Calculated properties

| formula | space group | theory | remark | net moment [μB/atom] |
|---|---|---|---|---|
| RbLaSiO4 | P2_12_12_1, no. 19 | r2SCAN meta-GGA | - | 0.00 |
| ordered Mg0.5Zn0.5O | P3m1, no. 156 | DFT (PBEsol) | - | 0.00 |
| K2HgZn2SnTe6 | C2/c, no. 15 | r2SCAN+rVV10 | - | 0.00 |
| TiTaN2 | P63/mmc | r2SCAN+rVV10 | the magnetic order is undecided | 0.10 |